First-principles data

The (100) surface of Pb6S3Se2Te (space group C2/m) (19.2 Å film) was studied in DFT-LDA (remark: doubtful: it includes the strain energy of another functional's geometry), where its surface formation energy equals 0.54 J m⁻².